## Ta4NbCN4 (P3m1), neutral Ta vacancy (site 2 of 4), 40-atom cell, from the pure elements
AM05 results
remark: doubtful: it includes the strain energy of another functional's geometry
E_f: 4.12 eV

## SnRhIrLaP (P4/nmm, tetragonal), (100) facet, 6.2 Å slab
HSE06 hybrid DFT results
N(E) within ~0.2 eV of EF: 0.375 states/eV per atom